Computed values

At the HSE06+SOC level, AlAs0.4375Sb0.5625/In0.5625Ga0.4375As on InP(001) shows an electron barrier from the first layer into the second layer of -0.908 eV, a hole barrier from the first layer into the second layer of 0.029 eV, a calculated band gap Eg of the first layer of 1.480 eV and a calculated band gap Eg of the second layer of 0.601 eV. At the HSE06+SOC level, InPSb (Sb fraction 0.125)/InGaAs (In fraction 0.5), (001) orientation, at the in-plane lattice constant of GaAs0.5Sb0.5 shows an electron barrier from the first layer into the second layer of -0.190 eV, a hole barrier from the first layer into the second layer of -0.073 eV, a calculated band gap Eg of the first layer of 0.924 eV and a calculated band gap Eg of the second layer of 0.661 eV. At the HSE06+SOC level, AlGaAs (Al fraction 0.3125)/AlGaAs (Al fraction 0.1875), (110) orientation, at the in-plane lattice constant of GaAs shows an electron barrier from the first layer into the second layer of -0.121 eV, a hole barrier from the first layer into the second layer of -0.064 eV, a calculated band gap Eg of the first layer of 1.719 eV and a calculated band gap Eg of the second layer of 1.534 eV. At the HSE06+SOC level, Ge0.875Sn0.125/In0.125Al0.875As on Ge(110) (remark: this method failed a lab check: barrier for electrons) shows an electron barrier from the first layer into the second layer of 0.228 eV. According to HSE06+SOC, InAlAs (In fraction 0.25)/InP, (110) orientation, at the in-plane lattice constant of InP has an electron barrier from the first layer into the second layer of -0.471 eV, a hole barrier from the first layer into the second layer of 0.143 eV, a calculated band gap Eg of the first layer of 1.713 eV and a calculated band gap Eg of the second layer of 1.384 eV. According to HSE06+SOC, InAlN (In fraction 0.3125)/InAlN (In fraction 0.1875), (0001) orientation, at the in-plane lattice constant of GaN has an electron barrier from the first layer into the second layer of 0.554 eV, a calculated band gap Eg of the first layer of 2.908 eV and a calculated band gap Eg of the second layer of 3.668 eV. According to HSE06+SOC, GaSb/GaAs0.125Sb0.875 on GaSb(001) has an electron barrier from the first layer into the second layer of -0.163 eV, a hole barrier from the first layer into the second layer of 0.012 eV, a calculated band gap Eg of the first layer of 0.589 eV and a calculated band gap Eg of the second layer of 0.438 eV. According to HSE06+SOC, InGaP (In fraction 0.1875)/AlAs, (110) orientation, at the in-plane lattice constant of GaAs0.5P0.5 has an electron barrier from the first layer into the second layer of -0.465 eV, a hole barrier from the first layer into the second layer of -0.040 eV, a calculated band gap Eg of the first layer of 2.200 eV and a calculated band gap Eg of the second layer of 1.695 eV. According to HSE06+SOC, In0.25Ga0.75P/Ge on Ge(110) (remark: this method failed a lab check: barrier for electrons) has an electron barrier from the first layer into the second layer of -0.232 eV. At the a dielectric-dependent hybrid+SOC level, K0.5Na0.5SbO3/KNbO3 on KNbO3(001) (remark: this method failed a lab check: barrier for electrons) shows an electron barrier from the first layer into the second layer of 1.397 eV. According to HSE06+SOC, AlGaSb (Al fraction 0.5625)/InGaSb (In fraction 0.1875), (001) orientation, at the in-plane lattice constant of GaSb has an electron barrier from the first layer into the second layer of -0.493 eV, a hole barrier from the first layer into the second layer of -0.314 eV, a calculated band gap Eg of the first layer of 1.232 eV and a calculated band gap Eg of the second layer of 0.425 eV. At the HSE06+SOC level, ZnCdTe (Zn fraction 0.875)/CdSSe (Se fraction 0.4375), (110) orientation, at the in-plane lattice constant of ZnTe shows an electron barrier from the first layer into the second layer of -1.297 eV, a hole barrier from the first layer into the second layer of 1.037 eV, a calculated band gap Eg of the first layer of 1.850 eV and a calculated band gap Eg of the second layer of 1.590 eV.